DFT results

hydrogen-terminated germanium (110) with one Ge-H bond per top-layer atom, etch step (*Ge)(*GeH)2GeCl + H2O(g) → (*Ge)(*GeH)GeCl(OH) + *GeH2 (H2O breaking the Ge-Ge chain bond), 1.36 nm² surface cell
functional: transition-state theory on rev-vdW-DF2//r2SCAN+rVV10
remark: r2SCAN+rVV10 missed its lab check on barriers
log10 of the forward rate per vacant site (s⁻¹) from the gas at a reactant partial pressure of 1 Torr and 25 °C: -32.9
log10 of the forward rate per vacant site (s⁻¹) from the gas at a reactant partial pressure of 1 Torr and 250 °C: -17.8
log10 of the forward rate per vacant site (s⁻¹) from the gas at a reactant partial pressure of 1 Torr and 600 °C: -9.5
log10 of the rate constant in s⁻¹ for reaction from the adsorbed state at 25 °C: -27.7
log10 of the rate constant in s⁻¹ for reaction from the adsorbed state at 250 °C: -11.3

α-cristobalite SiO2(101) with 4.9 Q3 silanols (single Si-OH) per nm², reaction O-SiH2(NEt2)* + O3 → O-SiH(NEt2)(OOOH)* (oxidant's insertion; following O-H* + SiH2(NEt2)2 → O-SiH2(NEt2)* + HNEt2; the grafted Si is bonded to one O of the surface), 1.63 nm² surface cell
functional: transition-state theory on r2SCAN+rVV10
remark: not checked against measurements; a lower path may exist; one determinant describes ozone poorly
log10 of the rate in s⁻¹ per unoccupied site for gas-phase reactant at 1 Torr crossing the barrier at 100 °C: 3.6
log10 of the rate in s⁻¹ per unoccupied site for gas-phase reactant at 1 Torr crossing the barrier at 200 °C: 3.3
log10 of the rate in s⁻¹ per unoccupied site for gas-phase reactant at 1 Torr crossing the barrier at 300 °C: 3.1
log10 of the rate in s⁻¹ per unoccupied site for gas-phase reactant at 1 Torr crossing the barrier at 400 °C: 3.0
log10 of the rate constant in s⁻¹ from the adsorbed state at 100 °C: 8.4
log10 of the rate constant in s⁻¹ from the adsorbed state at 200 °C: 9.4